{"compound": "rutile TiO₂/SnO₂ (100) superlattice", "system": "layers 1 and 3 cation planes thick, unstressed P2 cell, in the ideal rutile frame", "method": "DFT-LDA", "remark": "the same calculation in PBEsol on the r2SCAN+rVV10 structure missed its lab check", "optical dielectric constant along the a axis": 4.75, "b-axis optical permittivity": 4.79, "high-frequency dielectric constant along c": 5.30}
{"compound": "clean (101) facet of anatase-phase TiO₂", "system": "ordered monolayer of the amine C10H6F17N (R-NH2 → RNH2*, R = 1H,1H,2H,2H-perfluorodecyl), areal density 2.58 nm⁻², 1-molecule supercell", "method": "rev-vdW-DF2", "remark": "this kind of calculation missed its lab check; such changes were mostly too negative", "work function change upon coating (vacuum level shift, no band bending) [eV]": -1.25}
{"compound": "perovskite superlattice with SrTiO₃ and BaTiO₃ layered parallel to the (110) plane", "system": "1 and 3 cation planes in turn, stress-free, space group Pm, pseudocubic axes a ≤ b", "method": "r²SCAN+rVV10", "remark": "this method missed its lab check; the cell is polar, so this may be a frozen ferroelectric's response; omits the quantum motion that keeps real SrTiO3 non-polar", "soft-mode frequency ω_s in the a direction [cm⁻¹]": 166, "soft-mode frequency along the b axis [cm⁻¹]": 166, "soft-mode frequency along the c axis [cm⁻¹]": 154, "Δε_soft/ε_ion along a": 0.22, "soft-mode fraction of the ionic dielectric tensor component ε_ion,bb": 0.22, "fractional soft-mode contribution to ε_ion along c": 0.57}
{"compound": "thermal ALD of PtSi on Si-terminated PtSi(011) (axes b < a < c) from Pt(CH3)3Cp, then SiH2I2", "system": "doses: 10 Pa for 2 s then 100 Pa for 10 s, with 5 s purges", "method": "a mean-field microkinetic model on rev-vdW-DF2 (worse than guessing on published processes)", "remark": "this model missed its lab check; the model has no sink for the precursor's carbon, so any that stays limits growth; some by-products' volatility is assumed; self-limited growth, with solid C favoured", "net growth per cycle (GPC) of Pt at 400 °C [atoms/nm²]": 0.17, "net growth per cycle (GPC) of Si at 400 °C [atoms/nm²]": 0.17}
{"compound": "α-quartz SiO₂", "system": "magnesium-hydrogen pair (Mg_Si–Hᵢ), total magnetization (μB): 1 for q = -2, 0 for q = -3", "method": "HISS", "remark": "one charge is never the lowest (negative U); the pair isn't bound at some charges; an unsure charge correction", "mass-weighted structural difference ΔQ = (Σ m_i ΔR_i²)^½ between charge states -2 and -3 [amu^½ Å]": 7.41, "max. atomic displacement, -2/-3 [Å]": 1.45}
{"compound": "amorphous oxide with a metal composition of In:Ga:Zn = 3:1:1", "system": "O atom (of a hydroxyl; neighbours In at 2.20 Å (which has 5 O), In at 2.26 Å (5 O), In at 2.36 Å (4 O); H at 0.972 Å; 0.97 Å from the defect) at an O vacancy holding two H (charge +2; as one H on metal and a hydroxyl; the missing O was bonded to 2 In and 2 Zn; nearest metals In at 2.0 Å, Zn at 2.2 Å, In at 2.4 Å, Zn at 2.7 Å and Zn at 3.1 Å)", "method": "HSE06 ΔSCF on r²SCAN geometries", "remark": "a learned potential made the glass; without the cell's charged background, about 0.2 eV higher per unit of positive charge", "O 1s BE shift vs. mean O BE of the defect-free film [eV]": 2.02}
{"compound": "clean CoSi₂(111) with the surface stacking sequence Si/Co/Si", "system": "C atom (in C4F5; bonded to 2 C, and to Co of the surface) of reacted hexafluorobutadiene (split into C4F5 (on Co and Si) and F (on Si)), 0.91 nm⁻² coverage", "method": "r²SCAN ΔSCF on r²SCAN+rVV10 geometries", "remark": "not checked against measurements; other products may be lower", "core-level C 1s binding-energy shift (relative to C bonded to 2 C and F in gaseous C4F6, after adding the adsorbate-free surface's work function) [eV]": -5.79, "initial-state part of the C 1s shift (relative to C bonded to 2 C and F in gaseous C4F6, after adding the adsorbate-free surface's work function) [eV]": -2.34, "final-state (screening) part of the C 1s shift (relative to C bonded to 2 C and F in gaseous C4F6, after adding the adsorbate-free surface's work function) [eV]": -3.45}
{"compound": "bond scission step SiH₄* → SiH₃* + H* on the Co/Si-terminated (100) facet of CoSi at an initial coverage of 8.5 Cl* per nm²", "system": "simulation cell of 1.17 nm² in the surface plane", "method": "harmonic transition-state theory on RPBE//rev-vdW-DF2", "remark": "the surface itself rearranges; the reactant is unbound in this method, so this means little", "200 °C forward rate constant, log10(k/s⁻¹)": -6.9, "300 °C forward rate constant, log10(k/s⁻¹)": -3.9, "400 °C forward rate constant, log10(k/s⁻¹)": -1.8}
{"compound": "the aqueous cleavage of the Si-Si bond of SiH(SiH3)2-SiH3 (a cluster model of silicon) by water", "system": "3 further explicit waters, in pure water, direct path with no adduct", "method": "ωB97M-V/C-PCM//B3LYP-D4", "remark": "this method missed its lab check", "relative Gibbs energy of the pre-reactive complex (25 °C, separated reactants as zero) [kJ mol⁻¹]": 28.0, "Gibbs energy of activation Δ‡G at 25 °C for step 1 (silicon–oxygen bond formation, silicon–silicon bond cleavage and hydrogen transfer) referenced to the separated reactants [kJ mol⁻¹]": 154.7, "Gibbs free energy change from the separated reactants to the bond-cleaved intermediate bearing a new group on the central atom at 25 °C [kJ mol⁻¹]": 144.0, "Gibbs free energy of the product complex relative to the separated reactants at 25 °C [kJ mol⁻¹]": -31.6}
{"compound": "ruthenium film deposition on Ru(0001) by thermal ALD with bis(cyclopentadienyl)ruthenium(II) first, O₂ second and NH₃ third", "system": "doses: 10 Pa for 2 s then 100 Pa for 10 s then 100 Pa for 10 s, with 5 s purges", "method": "a mean-field microkinetic model on r²SCAN+rVV10//rev-vdW-DF2 (worse than guessing on published processes)", "remark": "this model missed its lab check; the model has no sink for the precursor's carbon, so any that stays limits growth; no growth of Ru, with solid RuO2 favoured; that may be false, as this functional puts deposition too far uphill", "net growth per cycle (GPC) of Ru at 100 °C [atoms/nm²]": 0.00, "net growth per cycle (GPC) of Ru at 200 °C [atoms/nm²]": 0.00}
{"compound": "a free-standing (001) film of 6 cation layers cut from monoclinic (P21/c) ZrO2", "system": "at +3% biaxial strain, bare", "method": "r²SCAN+rVV10", "remark": "not checked against measurements", "mean QTAIM charge of the cations in cation plane 1 from the surface (top and bottom averaged) [e]": 2.60, "mean QTAIM charge of the cations in cation plane 2 from the surface (top and bottom averaged) [e]": 2.66, "mean QTAIM charge of the cations in cation plane 3 from the surface (top and bottom averaged) [e]": 2.67}
{"compound": "atomic Cl adsorbed on Mo(321) precovered with 7.2 Cl per nm²", "system": "1.11 nm² cell", "method": "rev-vdW-DF2", "net charge of the adsorbed species by Bader analysis [e]": -0.54, "work-function difference between the surface with and without the adsorbate [eV]": 0.16, "top harmonic vibrational frequency of the adsorbed species [cm⁻¹]": 267}
{"compound": "wurtzite-type Al₀.₇₅Sc₀.₂₅N with gallium substituted on 16.7% of the cation sites", "system": "(0001) growth plane, +1% biaxial strain, disorder represented by a single quasi-random Al₂₈Sc₁₂Ga₈N₄₈ supercell", "method": "r²SCAN+rVV10", "remark": "not checked against measurements", "v_L along c at constant D [km s⁻¹]": 8.66}
{"compound": "isolated neutral H–Ar diatomic system", "system": "lowest state found, head-on (180° c.m. scattering), c.m. energies", "method": "scalar-relativistic MP2", "remark": "not checked against measurements", "distance of closest approach at 1 eV [Å]": 1.707, "distance of closest approach at 3 eV [Å]": 1.294, "distance of closest approach at 10 eV [Å]": 0.893, "distance of closest approach at 30 eV [Å]": 0.654, "distance of closest approach at 100 eV [Å]": 0.4356, "distance of closest approach at 300 eV [Å]": 0.2562}
{"compound": "protonolysis reaction WOCl₄(g) + H₂O₂(g) → WO(OOH)Cl₃(g) + HCl(g)", "method": "ωB97X-D3(BJ)", "reaction entropy change ΔS at 298 K and a pressure of 1 bar [J/(mol K)]": -12.6, "ΔZPE of reaction [kJ mol⁻¹]": -8.6}
{"compound": "cubic Rh", "space_group": "Fm-3m, #225", "system": "Li_Rh at the (111) intrinsic stacking fault", "method": "r2SCAN meta-GGA", "remark": "this method missed its lab check", "change in fault energy per 1% of sites, estimated for a dilute random solid solution [mJ/m²]": -15.9}
{"compound": "gas-phase reaction SiCl3Br → SiCl3 + Br", "method": "a collision-limit estimate on PBE0-D3(BJ)", "remark": "not checked against measurements", "upper limit of log10 k∞ (k∞ in s⁻¹) at 200 °C": -23.9, "upper limit of log10 k∞ (k∞ in s⁻¹) at 300 °C": -16.8, "upper limit of log10 k∞ (k∞ in s⁻¹) at 400 °C": -11.8}
{"compound": "zb-Al₀.₆₇Sc₀.₃₃N:B with B on 12.5% of cation sites", "system": "fully relaxed, single Al₂₆Sc₁₆B₆N₄₈ SQS", "method": "r2SCAN meta-GGA", "remark": "not checked against measurements", "relative energy with respect to the wurtzite phase [meV per formula unit]": 148.0}
{"compound": "NiCl₂···Si₂H₆ precursor complex on the gas-phase silylation pathway to Ni(SiH₃)Cl + SiH₃Cl", "system": "triplet spin state", "method": "r²SCAN-D4//ωB97X-D3(BJ)", "remark": "not checked against measurements", "H(298 K) − ΣH(free reactants, 298 K) [kJ mol⁻¹]": -40.9}
{"compound": "cubic Ge", "space_group": "Fd-3m, #227", "system": "Au occupying an interstitial site at a (111) extrinsic fault, net charge +1 e", "method": "r²SCAN (VASP)", "q_Bader(Au) at the lowest-energy site in or beside the fault [e]": -0.4, "d_min(Au–Ge) at the lowest-energy site in or beside the fault [Å]": 2.536, "net atomic charge of Au from Bader analysis, far from the fault [e]": -0.4, "distance from Au to its nearest Ge neighbor in the bulk-like region far from the fault [Å]": 2.543}
{"compound": "diamond cubic Si", "space_group": "Fd-3m", "system": "As on Si's site next to interstitial Si, charge +1", "method": "r2SCAN meta-GGA", "remark": "such values missed their lab check; one k-point can split like atoms by about 0.3 eV; the frozen core may make Si's shifts 10 to 20% too large", "initial-state ΔBE(Si 2p) vs. defect-free crystal (single atom at r = 1.3 Å from defect center) [eV]": 0.97, "initial-state ΔBE(Si 2p) vs. defect-free crystal (single atom at r = 2.3 Å from defect center) [eV]": 1.06, "initial-state ΔBE(Si 2p) vs. defect-free crystal (single atom at r = 2.4 Å from defect center) [eV]": 1.03, "initial-state ΔBE(Si 2p) vs. defect-free crystal (single atom at r = 2.8 Å from defect center) [eV]": 0.17, "initial-state ΔBE(Si 2p) vs. defect-free crystal (single atom at r = 3.0 Å from defect center) [eV]": 0.61, "initial-state Si 2p ΔBE referenced to the defect-free host (1 atom, distance to defect center 3.5 Å, algebraic minimum over 2 nonequivalent sites at that distance) [eV]": 0.56}
{"compound": "amorphous Ga-Zn oxide (Ga:Zn = 5:1)", "system": "O atom (bonded to 3 Ga; 2.36 Å from the defect) at interstitial H (charge -1; as H on metal; nearest metals Ga at 1.6 Å, Ga at 2.4 Å, Ga at 2.9 Å, Ga at 3.0 Å and Zn at 3.1 Å)", "method": "r2SCAN meta-GGA", "remark": "such values missed their lab check; a learned potential made the glass; usually not the lowest form at this charge; the sign means little, as η is near 1", "¹⁷O C_Q [MHz]": 5.99, "quadrupolar asymmetry parameter η_Q": 0.91}
{"compound": "N on O's site in a stack of monoclinic HfO2(010) between W(110) electrodes", "system": "1.5 Å from the electrode's outer plane at interface 1, at a site bonded to 1 Hf + 2 W, 9.4×10¹³ per cm²", "method": "r2SCAN meta-GGA", "remark": "one site in one model; the defect moves or rebonds away from this site; includes a wider rearrangement of the stack; not checked against measurements", "formation energy with E_F at the electrode Fermi level, relative to N₂ and O₂ molecules [eV]": 2.01}
{"compound": "SiH₃SiH adsorbed on the (010) surface of ScSi with mixed Sc/Si termination (lattice parameters c < a < b)", "method": "optB88-vdW//rev-vdW-DF2", "remark": "the same calculation in rev-vdW-DF2 missed its lab check", "reaction energy of formation from gaseous SiH₄ and gaseous H₂ [eV]": -1.38}